First-principles data

Compound & Symmetry & Theory & Remark & Magnetic moment per atom [μB per atom] \\
\hline
C14 Laves phase NbFe2 & P63/mmc & r²SCAN-L & in its own antiferromagnetic order & 0.00 \\
CeCu2Si2 & I4/mmm & revTPSS & - & 0.00 \\
triclinic CuWO4 & P-1 & r²SCAN+D3 & in its own antiferromagnetic order & 0.00 \\
CoF2 & P4_2/mnm & rev-vdW-DF2 & in its own antiferromagnetic order & 0.00 \\